With DD-RSH-CAM, we obtain for Ir on C's site in Si2CN4 (space group Aea2) a nearest-neighbour distance dNN of Ir (neighbour: N), charge -1 of 1.65 Å, an off-center displacement of Ir (charge state -1) of 0.55 Å, a nearest-neighbour distance dNN of Ir (neighbour: N), charge -2 of 1.74 Å, an off-center displacement of Ir (charge state -2) of 1.18 Å, a nearest-neighbour distance dNN of Ir (neighbour: N), charge -3 of 1.79 Å and an off-center displacement of Ir (charge state -3) of 1.11 Å.

With DD-RSH-CAM, we obtain for an Ir substitutional on B in zinc-blende BN a nearest-neighbour distance dNN of Ir (neighbour: N), charge -1 of 1.91 Å, an off-center displacement of Ir (charge state -1) of 0.00 Å, a nearest-neighbour distance dNN of Ir (neighbour: N), charge -2 of 1.91 Å and an off-center displacement of Ir (charge state -2) of 0.10 Å.